crystal & system & functional & remark & result \\
\hline
clean Ge(111)-(2×2) with adatoms & reaction Ge2H6(g) → Ge2H5* + H* (dissociative adsorption; Ge2H5 goes to the Ge adatom and H to the Ge rest atom) at an adatom and the nearest rest atom (bare Ge and bare Ge), 1.66 nm² cell & transition-state theory on r2SCAN+rVV10 & this method missed its lab check on barriers; a lower path may exist & log10(rate/s⁻¹) per free site from the gas at 1 Torr, 300 °C -2.8; log10(rate/s⁻¹) per free site from the gas at 1 Torr, 400 °C -2.1; log10(rate/s⁻¹) per free site from the gas at 1 Torr, 500 °C -1.5; log10 of the rate constant in s⁻¹ from the adsorbed state at 300 °C 4.8; log10 of the rate constant in s⁻¹ from the adsorbed state at 400 °C 5.9; log10 of the rate constant in s⁻¹ from the adsorbed state at 500 °C 6.7 \\
α-cristobalite SiO2(101) with 4.9 single silanols per nm² & reaction O-ZnMe* + H → O-Zn* + CH4 (ligand's removal by a hydrogen atom; following O-H* + ZnMe2 → O-ZnMe* + CH4; the grafted Zn is bonded to one O of the surface), 1.63 nm² cell & transition-state theory on ωB97M-V//r2SCAN+rVV10 with a CCSD(T) cluster correction & not checked against measurements & log10(rate/s⁻¹) per free site from the gas at 1 Torr, 100 °C -5.0; log10(rate/s⁻¹) per free site from the gas at 1 Torr, 200 °C -2.9; log10(rate/s⁻¹) per free site from the gas at 1 Torr, 300 °C -1.5; log10(rate/s⁻¹) per free site from the gas at 1 Torr, 400 °C -0.5 \\
Si(110) with all top-layer Si atoms singly H-terminated & reaction Si-H* + Si2Cl6 → Si-Si(SiCl3)Cl2* + HCl (ligand exchange on a hydrogen-ended surface; SiCl3 = trichlorosilyl), 1.25 nm² cell & transition-state theory on HSE06-D3(BJ)//r2SCAN+rVV10 with a ωB97M-V cluster correction & not checked against measurements & log10(r/s⁻¹) per free site from the gas at 1 Torr and 100 °C -30.7; log10(r/s⁻¹) per free site from the gas at 1 Torr and 200 °C -24.1; log10(r/s⁻¹) per free site from the gas at 1 Torr and 300 °C -19.8; log10(r/s⁻¹) per free site from the gas at 1 Torr and 400 °C -16.7; log10 of the rate constant (s⁻¹) for reaction from the adsorbed state at 100 °C -24.5; log10 of the rate constant (s⁻¹) for reaction from the adsorbed state at 200 °C -16.6 \\
F-terminated α-Al$_2$O$_3$(0001) (10.2 F/nm²) & ligand transfer F* + HCOOH → HCOO* + HF, which hands HCOO to a top Al atom (originally bonded to 2 O and 2 F), 1.37 nm² cell & transition-state theory on rev-vdW-DF2//r2SCAN+rVV10 & r2SCAN+rVV10 missed its lab check on barriers; a lower path may exist; the products lie above the transition state; the starting site has a lower form & log10(rate/s⁻¹) per free site, from the gas at 1 Torr and 350 °C 3.3; log10 of the rate constant (s⁻¹) from the adsorbed state at 150 °C 0.0; log10 of the rate constant (s⁻¹) from the adsorbed state at 250 °C 2.5; log10 of the rate constant (s⁻¹) from the adsorbed state at 350 °C 4.2 \\
ScF3(100) at its sixfold site & ligand transfer F* + HCl → Cl* + HF, which hands Cl to a top Sc atom (originally bonded to 6 F), 1.62 nm² cell & transition-state theory on r2SCAN+rVV10 & this method missed its lab check on barriers; a barrierless path may exist; a higher saddle may lie on the way; a lower path may exist; the products lie above the transition state & log10(rate/s⁻¹) per free site, from the gas at 1 Torr and 350 °C 4.5 \\
β-Si$_3$N$_4$(0001) facet functionalized with F at 6.0/nm² and NH at 6.0/nm² & ligand transfer F* + GeCl4 → Cl* + GeFCl3, which hands Cl to a top Si atom (originally bonded to 3 N and 1 F), 1.50 nm² cell & transition-state theory on ωB97M-V//r2SCAN+rVV10 & r2SCAN+rVV10 missed its lab check on barriers & log10(rate/s⁻¹) per free site, from the gas at 1 Torr and 150 °C -25.2; log10(rate/s⁻¹) per free site, from the gas at 1 Torr and 250 °C -20.2; log10(rate/s⁻¹) per free site, from the gas at 1 Torr and 350 °C -16.8; log10 of the rate constant (s⁻¹) from the adsorbed state at 150 °C -18.7; log10 of the rate constant (s⁻¹) from the adsorbed state at 250 °C -12.8; log10 of the rate constant (s⁻¹) from the adsorbed state at 350 °C -8.9 \\
GaF$_3$(01$\bar{1}$2) with a single extra GaF$_3$ formula unit & ligand transfer F* + HCl → Cl* + HF, which hands Cl to the added Ga atom (originally bonded to 6 F), 2.01 nm² cell & transition-state theory on r2SCAN+rVV10 & this method missed its lab check on barriers; a barrierless path may exist; a surface atom is also pulled from its site; the saddle may be that of another motion & log10(rate/s⁻¹) per free site, from the gas at 1 Torr and 150 °C 1.3; log10(rate/s⁻¹) per free site, from the gas at 1 Torr and 250 °C 1.5; log10(rate/s⁻¹) per free site, from the gas at 1 Torr and 350 °C 1.7; log10 of the rate constant (s⁻¹) from the adsorbed state at 150 °C 7.7; log10 of the rate constant (s⁻¹) from the adsorbed state at 250 °C 8.5; log10 of the rate constant (s⁻¹) from the adsorbed state at 350 °C 9.0 \\
otherwise clean InAs(110) surface & reaction PH3(g) + CH3* → PH2* + CH4(g) (exchange with a surface group; the molecule's H atom bonds to the surface group's C atom, and the rest of the molecule stays on the surface) at a surface In atom, a neighbouring As bears H, 1.57 nm² cell & transition-state theory on r2SCAN+rVV10 & not checked against measurements & log10(rate/s⁻¹) per free site from the gas at 1 Torr, 400 °C -0.3; log10(rate/s⁻¹) per free site from the gas at 1 Torr, 550 °C 0.1; log10(rate/s⁻¹) per free site from the gas at 1 Torr, 700 °C 0.4; log10 of the rate constant in s⁻¹ from the adsorbed state at 400 °C 4.5; log10 of the rate constant in s⁻¹ from the adsorbed state at 550 °C 5.8; log10 of the rate constant in s⁻¹ from the adsorbed state at 700 °C 6.7 \\
Si0.5Ge0.5(100)-(2×1), with one Cl on each dimer atom & etch step (*Si)2SiCl2 + HCl(g) → (*Si)SiCl3 + *SiH (HCl breaking the Si-Si back bond; once the site has reacted with 1 Cl2), at the Si that starts bonded to Cl at 2.04, Cl at 2.06, Si at 2.33 and Si at 2.33 Å, whose 2.33 Å bond breaks, 1.22 nm² cell & transition-state theory on r2SCAN+rVV10 & this method missed its lab check on barriers; includes the strain of a crowded layer; one random arrangement of the alloy & log10(r/s⁻¹) for barrier crossing per vacant site from the gas at 1 Torr and 25 °C -23.5; log10(r/s⁻¹) for barrier crossing per vacant site from the gas at 1 Torr and 250 °C -12.4; log10(r/s⁻¹) for barrier crossing per vacant site from the gas at 1 Torr and 600 °C -6.3; log10 of the rate constant in s⁻¹ for reaction from the adsorbed state at 25 °C -17.3; log10 of the rate constant in s⁻¹ for reaction from the adsorbed state at 250 °C -5.2 \\
unpassivated AlN(10$\bar{1}$0) surface & etch step CF4(g) → CF2 (on 1 N) + 2 F (each on 1 Al), with the surface's Al-N formed, and Al-N parted (CF4 breaking its C-F bond), 0.93 nm² cell & transition-state theory on rev-vdW-DF2//r2SCAN+rVV10 & not checked against measurements; a lower path may exist; crowded by its periodic images & log10(r/s⁻¹) for barrier crossing per vacant site from the gas at 1 Torr and 25 °C -8.3; log10(r/s⁻¹) for barrier crossing per vacant site from the gas at 1 Torr and 250 °C -3.2; log10(r/s⁻¹) for barrier crossing per vacant site from the gas at 1 Torr and 600 °C -0.2; log10 of the rate constant in s⁻¹ for reaction from the adsorbed state at 25 °C -1.8; log10 of the rate constant in s⁻¹ for reaction from the adsorbed state at 250 °C 4.8; log10 of the rate constant in s⁻¹ for reaction from the adsorbed state at 600 °C 8.3 \\